{"formula": "bare W(100)", "case": "one impact of a neutral 25 eV He atom, incident along the normal, on a line that passes 1.45 Å from W at the top and 1.35 Å from W 1.5 Å below the top, slab at 0 K", "xc": "r2SCAN molecular dynamics", "remark": "not checked against measurements; a longer run might end differently; one trajectory, not a mean", "relaxed retained-He depth below the host's top atom, negative above it [Å]": 3.0, "distance from the He that stays to the nearest W atom (after relaxing) [Å]": 1.83, "broken-bond count in the slab among the atoms that remain, after relaxation": 0.00}